Simulation summary

When gaseous ScCl3(PMe3) (name: trichloro(trimethylphosphine)scandium) is calculated with ωB97M-V//ωB97X-D3(BJ), the Sc 3d AO contribution to the excess-electron MO (optimized anion) is 60 %, the Sc 4s AO contribution to the excess-electron MO (optimized anion) is 11 %, the fraction of the relaxed anion's excess-electron orbital outside the occupied free-atom shells is 20 % and the RMS radius of the excess-electron orbital in the relaxed anion is 1.7 Å.